Simulation summary

Compound, Symmetry, Case, Theory, Result
AuBe, P213, "(001) surface, 9.3 Å film", GGA-PBEsol, mean distance to the nearest neighbour 2.381 Å; distance between the film's outermost nuclei 7.634 Å; shortest distance between two atoms 2.322 Å
tungsten trisulfide, "P4/ncc, No. 130", "ultrathin sheet, 2 monolayers", r²SCAN+D3(BJ), mean distance to the nearest neighbour 2.192 Å; height between the outermost atoms 11.25 Å; mean spacing of the layers 5.757 Å
aluminum arsenide (110), -, 10.1 Å slab, GGA-PBE, mean distance to the nearest neighbour 2.463 Å; distance between the film's outermost nuclei 8.547 Å; shortest distance between two atoms 2.442 Å
Ni2InSn (110), "Fm-3m, No. 225", 4.5 Å slab, GGA-PBE, mean distance to the nearest neighbour 2.684 Å; distance between the film's outermost nuclei 2.742 Å; shortest distance between two atoms 2.668 Å
Lu2PBi (11-20), "R-3m, No. 166", 6.0 Å slab, GGA-PBEsol, mean distance to the nearest neighbour 2.794 Å; distance between the film's outermost nuclei 4.814 Å; shortest distance between two atoms 2.678 Å
CdMg3O4 (010), "Cm, No. 8", 6.7 Å slab, GGA-PBE, mean distance to the nearest neighbour 1.961 Å; distance between the film's outermost nuclei 5.389 Å; shortest distance between two atoms 1.905 Å
Al, -, "(111) film, about 12 Å thick, with In for the outermost Al", GGA-PBE, mean distance to the nearest neighbour 2.858 Å; height between the outermost atoms 10.16 Å; distance from a replaced site to the nearest atom of the rest of the film 3.201 Å
NiCuAl (110), "I4mm, No. 107", 10.3 Å slab, GGA-PBEsol, mean distance to the nearest neighbour 2.421 Å; distance between the film's outermost nuclei 8.445 Å; shortest distance between two atoms 2.348 Å
rhombohedral germanium telluride (11-20), -, 12.5 Å slab, GGA-PBEsol, mean distance to the nearest neighbour 2.789 Å; distance between the film's outermost nuclei 10.62 Å; shortest distance between two atoms 2.779 Å
Nb4V2C3N3 (100), "C2/m, No. 12", 9.1 Å slab, GGA-PBEsol, mean distance to the nearest neighbour 2.038 Å; distance between the film's outermost nuclei 7.612 Å; shortest distance between two atoms 1.922 Å
zeta-Nb4C3 (11-20), -, 7.8 Å slab, GGA-PBEsol, mean distance to the nearest neighbour 2.096 Å; distance between the film's outermost nuclei 6.277 Å; shortest distance between two atoms 2.032 Å
NbP, P-6m2, "(11-20) surface, 6.7 Å film", GGA-PBE, mean distance to the nearest neighbour 2.482 Å; distance between the film's outermost nuclei 5.003 Å; shortest distance between two atoms 2.453 Å